{"compound": "MgHg₄O₅", "space_group": "R3m, #160", "method": "rSCAN", "remark": "doubtful: it includes the strain energy of another functional's geometry", "E_f [eV per atom]": -0.74}
{"compound": "Na₃Mn₂VO₈", "space_group": "P3̄m1, #164", "method": "PBE+U", "E_f [eV per atom]": -1.80}